DFT results

- Y2PdAl6 (space group P-3m1, trigonal): r2SCAN field gradient Vzz (Al) 1.16 ×10²¹ V/m², field gradient's asymmetry (Al) 0.77, quadrupole coupling size (Al) 4.10 MHz, highest NQR line (Al) 1.13 MHz